ordered Si0.625Ge0.375 in #215, at 2 GPa; Tersoff (force field); volume 20.5 Å³ per atom
zinc-blende GaP in #216; r2SCAN; bulk modulus 90 GPa [expt.: bulk modulus = 88.7 GPa (zincblende)]
MoSeTe, freestanding sheet; r2SCAN (remark: doubtful); ionization potential 4.15 eV
AlCo in #156; PBEsol; volume 12.5 Å³ per atom
NbScSr2O6 in #38, -3% biaxial strain parallel to (010); HSEsol; calculated smallest direct gap 2.440 eV
Ti3Sr2BaO9 in #164; rigid-ion Morse (force field); volume 12.3 Å³ per atom
ordered ZnS0.5Se0.5 in #115; r2SCAN; calculated band gap 2.17 eV
HgZnCd2Mg2Te6 in #5; r2SCAN; volume 33.6 Å³ per atom